DFT results

formation of TiBr* and HBr* from TiBr<sub>2</sub>* and H* on Al-terminated γ-TiAl(110) / r2SCAN+rVV10//rev-vdW-DF2 (remark: this method puts whole depositions too far uphill; the energy of spin polarization is rev-vdW-DF2's; the slab's lower magnetic state isn't used) / reaction energy with each species adsorbed separately: 2.68 eV
the reaction HCN* → CH* + N* on Si/Ti-terminated C54-TiSi2(131) (axes a < b < c) / RPBE//rev-vdW-DF2 (remark: not checked against measurements; the surface itself rearranges) / reaction energy with each species adsorbed separately: -1.06 eV